DFT results

a-In–Ga–Zn–O with cation ratio In:Ga:Zn = 1:3:6, Zn atom (bonded to 4 O; 2.84 Å from the defect) at interstitial H (charge +1; as a hydroxyl; nearest metals Zn at 2.3 Å, Zn at 2.4 Å, Zn at 2.5 Å, Ga at 2.8 Å and Zn at 2.8 Å)
functional: r²SCAN
remark: not checked against measurements; a learned potential made the glass; without the cell's charged background, about 0.2 eV higher per unit of positive charge; with the core hole its sign may differ
initial-state Zn 1s binding-energy shift (relative to its element's mean in the defect-free film): -0.06 eV
initial-state Zn 1s binding-energy shift (relative to the same atom without the defect): 0.24 eV

BN (space group F-43m), C on B's site next to Mg on B's site, charge -2
functional: r²SCAN
remark: such values missed their lab check
initial-state N 1s binding-energy shift from the perfect crystal (one atom 0.9 Å from the defect's centre): -1.87 eV
initial-state N 1s binding-energy shift from the perfect crystal (one atom 1.9 Å from the defect's centre): -0.22 eV
initial-state N 1s binding-energy shift from the perfect crystal (one atom 2.2 Å from the defect's centre): -2.59 eV
initial-state N 1s binding-energy shift from the perfect crystal (one atom 2.4 Å from the defect's centre, the lower in value of 2 sorts there): -3.37 eV
initial-state N 1s binding-energy shift from the perfect crystal (one atom 2.4 Å from the defect's centre, the higher in value of 2 sorts there): -1.01 eV
initial-state N 1s binding-energy shift from the perfect crystal (one atom 2.6 Å from the defect's centre): -2.88 eV

Ru(0001), with a quarter layer of O in hcp hollows (2×2), band of the C-H stretch of CH3 bonded to N (the lower in wavenumber of 2 such; one mode per cell) at the reacting site after the step SiMe3(NMe2) → SiMe3* + NMe2*, 1.0 nm² cell
functional: r2SCAN+rVV10
remark: such values missed their lab check in r2SCAN+rVV10; the product may have lower forms
harmonic wavenumber: 2654 cm-1
anharmonic wavenumber (Morse estimate): 2521 cm-1
harmonic wavenumber with D in place of H: 1938 cm-1

AlF₂I* → AlFI* + F* on the Al-terminated NiAl(100) surface
functional: harmonic transition-state theory on rev-vdW-DF2
remark: this method missed its lab check on barriers
log10 of the forward rate constant in s⁻¹ (200 °C): 7.8
log10 of the forward rate constant in s⁻¹ (300 °C): 8.8
log10 of the forward rate constant in s⁻¹ (400 °C): 9.4
log10 of the backward rate constant in s⁻¹ (300 °C, per site at unit coverages): 9.3
log10 of the reaction probability per collision from the gas (300 °C): 0.0

trinickel silicide (space group Pm3̄m, cubic), lanthanum diffusion by exchange with a vacancy, replacing nickel, with a nickel-site vacancy as its partner
functional: RPBE on r2SCAN geometries
remark: not checked against measurements; the host rearranges differently round the pair and the lone vacancy; in the lowest pair an atom of Si has filled the Ni vacancy and left its own site empty
solute-vacancy binding energy (positive if they attract): 2.07 eV

beta-gallium sesquioxide (space group C2/m, monoclinic), calcium-for-gallium substitution paired with a hafnium-for-gallium substitution, charge +1, spin 1/2, on the Ga site with 6 O at a mean 2.00 Å and the Ga site with 6 O at a mean 2.00 Å, about C1 symmetry, nucleus: Ca with 6 O at 2.15 to 2.31 Å, part of the defect, 2.29 Å from the atom with the most spin
functional: HSE06
remark: the isotropic part lacks core polarization
principal ⁴³Ca hyperfine value (smallest in size): 1.45 MHz
principal ⁴³Ca hyperfine value (middle in size): 2.71 MHz
principal ⁴³Ca hyperfine value (largest in size): 2.77 MHz

a-In–Ga–Zn–O with cation ratio In:Ga:Zn = 1:4:1, O vacancy holding one H (charge 0; as H on metal; the missing O was bonded to 1 In, 1 Ga and 1 Zn; nearest metals Zn at 2.3 Å, Ga at 2.4 Å, In at 2.6 Å, Ga at 2.9 Å and Zn at 3.1 Å)
functional: HSE06
remark: not checked against measurements; a learned potential made the glass
energy relative to the mean of the two neighbouring charge states (positive if this form is never stable): 1.04 eV

WBr₅ + Al(CH₃)₃ → W(CH₃)Br₄ + Al(CH₃)₂Br (gas-phase ligand exchange)
functional: ωB97M-V//ωB97X-D3(BJ) (ωB97X-V for some structures)
remark: not checked against measurements; part of the path wasn't followed, so the barrier may be higher; strong spin-orbit coupling is left out
transition-state enthalpy at 298 K (relative to the separated reactants, doublet path): -34.7 kJ/mol

cubic BN (F-43m) with a 6.25% Zn fraction on the B sublattice (5.3×10²¹ cm⁻³), periodic array of neutral dopants, at the undoped r2SCAN lattice, no spin-orbit coupling
functional: LAK on r2SCAN geometries
remark: not checked against measurements; its carriers are neither clearly free nor bound
shift of the conduction band edge on doping (aligned at the host's cores): 0.207 eV
spectral weight kept by the conduction band edge: 93 %
share of the conduction band edge on Zn: 9.2 %

α-cristobalite SiO₂(101) surface with 4.9 single silanol groups per nm², band of the bend of OH bonded to Hf and Si (one mode per cell) at the reacting site after the step O-H* + Hf(NEt2)4 → O-Hf(NEt2)3* + HNEt2, cell area 1.6 nm²
functional: r2SCAN+rVV10
remark: the product may have lower forms
share of the named motion in the band: 66 %

glassy GeS₂, reaction Ge-S + NH3 → Ge-NH2 + H-S of one molecule with one Ge-S bond, for one representative 2.21 Å Ge–S bond, attacked Ge coordinated by 4 S, leaving S by 2 Ge, Ge–S–Ge angle 99°
functional: r2SCAN+rVV10
remark: this method missed its lab check on reaction energies; a learned potential made the glass
reaction energy (from the free gas and the empty glass, negative if favourable): 0.51 eV

YAG (yttrium aluminium garnet), arsenic-for-yttrium substitution, dopant-favourable growth limit, (Δμ_As, Δμ_Y) = (0, -6.7) eV with respect to the elements
functional: r2SCAN with HSE06 band edges
remark: not checked against measurements
formation energy with Fermi level at valence band top (charge -1): 7.07 eV
formation energy with Fermi level at valence band top (charge -2): 11.84 eV